Calculated properties

| formula | case | method | remark | passivation reaction energy (negative if exothermic) exchanging atoms with H2 molecules and O2 molecules (Fermi level at mid-gap of Si0.75Ge0.25) [eV] | passivation reaction energy (negative if exothermic) from H2O (Fermi level at mid-gap of Si0.75Ge0.25) [eV] |
|---|---|---|---|---|---|
| O vacancy with added H and OH near the interface of HfO2/SiO2 on Si0.75Ge0.25(001) strained to Si | 0.1 Å into the amorphous SiO2 from interface 1, the upper (001) face of Si0.75Ge0.25 against SiO2 | r²SCAN | one site in one model; a lower structure may be missing; not checked against measurements | -3.42 | -0.94 |